Computed values

Si$_{5}$Ge$_{4}$Sn in R3m ((0001) biaxial strain, ε = +0.8%) was studied in DFT-PBE, where its density of states within about 0.2 eV of the Fermi level equals 0.074 states/eV per atom, its energy relative to the unstrained cell equals 1.211 meV/atom and its mean in-plane stress, positive in tension equals 1.195 GPa.

WSSe in R3m (at 1 GPa) was studied in PBE+D3(BJ), where its lowest optical phonon at the zone centre (negative if imaginary) equals 203.2 cm⁻¹.